According to binary-encounter-Bethe (BEB) theory on G0W0 levels//ωB97X-D3(BJ), gaseous CaF2 (name: calcium difluoride) (remark: this method missed its lab check) has a peak total electron-impact ionization cross section of 5.55 Å².
According to DD-r²SCAN, Tc incorporated on the Si sublattice (Tc_Si) in β-Si3N4 (total magnetic moment 2 μB for q = +1 and 1 μB for q = 0) (remark: such barriers missed their lab check, and real ones can be far lower) has a classical capture barrier from the configuration-coordinate curves (hole capture at charge 0) of 1.12 eV and a Marcus capture barrier (hole capture at charge 0) of 1.03 eV.
According to CCSD(T) with measured sublimation enthalpies and rev-vdW-DF2's formation energy of the solid, the reaction W(CH3)6(g) + 2 SiH3CH3(g) → WSi2(s) + C2H6(g) + 6 CH4(g) has a reaction enthalpy at 298 K of -8.63 eV.
According to ωB97M-V//ωB97X-D3(BJ), the gas-phase proton-transfer reaction Al(CH3)3 + CH3SH → Al(CH3S)(CH3)2 + CH4 has a reaction enthalpy at 298 K of -111.4 kJ/mol, a Gibbs energy of reaction at 100 °C and 1 bar of -102.9 kJ/mol, a Gibbs energy of reaction at 200 °C and 1 bar of -100.3 kJ/mol, a Gibbs energy of reaction at 300 °C and 1 bar of -97.6 kJ/mol and a Gibbs energy of reaction at 400 °C and 1 bar of -94.8 kJ/mol.